{"compound": "TaSi2 (tantalum silicide)", "space_group": "P6_222", "system": "N(i), most stable site, N next to 2 Si and 1 Ta", "method": "r²SCAN", "smallest ħω of the three localized N modes in a rigid host lattice [meV]": 44, "second-lowest of the three local vibrational mode energies of N (host atoms fixed) [meV]": 90, "vibrational quantum hν of N in a rigid host (stiffest of three modes) [meV]": 100}